First-principles data

formula  symmetry  case  theory  remark  result
CaSrAu4  #12  -  r2SCAN+D3(BJ)-ATM  -  DOS within ~0.4 eV of EF 0.317 states/eV per atom
Ba3OSe2  #164  -  MS0  -  hole effective mass (harmonic mean over directions) 0.626 m_0
Hf2TiN2  R-3m  -  HSE06  -  mean atomic volume 12.9 Å³/atom
Al4PAs2Sb  #121  -  GFN1-xTB (tight binding)  -  Voigt–Reuss–Hill shear modulus 28.86 GPa; aggregate Young's modulus Y (VRH) 76.13 GPa; elastic constant C11 94.17 GPa; elastic constant C12 57.51 GPa; elastic constant C13 58.68 GPa; elastic constant C33 93.05 GPa
K2CaH3F  Immm  -0.5% biaxial strain in the (001) plane  r2SCAN  without LO-TO splitting  highest optical phonon frequency at Γ 1308 1/cm
Na2CuGaF6  C2/m  on the lattice of Ag2CuGaF6  r2SCAN  without LO-TO splitting  highest optical phonon frequency at Γ 539 1/cm
quaternary Heusler MnCoNiSn  -  -  r2SCAN  -  mean atomic volume 13.8 Å³/atom
NbCo  #10  -  PET-OMat-S (machine-learned potential)  -  mean atomic volume 14.3 Å³/atom